{"formula": "PtCu3", "sg": "Pm-3m", "case": "(111) surface, 8.6 Å film", "xc": "DFT-PBE", "DOS within ~0.2 eV of E_F [states/eV per atom]": 0.377}
{"formula": "RhCo", "sg": "P-6m2, #187", "case": "(11-20) slab, 6.5 Å film", "xc": "DFT-PBEsol", "mean nearest-neighbour distance [angstrom]": 2.445, "film thickness measured between the outermost atomic centers [angstrom]": 5.196, "shortest nearest-neighbor distance [angstrom]": 2.363}
{"formula": "C15 CaAl2", "sg": "Fd-3m, #227", "case": "neutral vacancy on the Ca sublattice, 24-atom cell, Ca-rich", "xc": "DFT-r2SCAN", "E_f [eV]": 2.24}
{"formula": "Al4Ga2PAs2Sb3", "sg": "Pm, #6", "xc": "PET-OMat-S (machine-learned potential)", "formation energy from the elements [eV atom⁻¹]": -0.27}